Simulation summary

Crystal, Symmetry, System, Method, Remark, Density of states within about 0.4 eV of the Fermi energy [states/eV per atom]
TiCoSi, P4/nmm, "neutral titanium monovacancy, cell size N_atoms = 24", PBEsol, "doubtful: the average over energy may be far from the value at the Fermi level itself, and can even change the other way", 0.789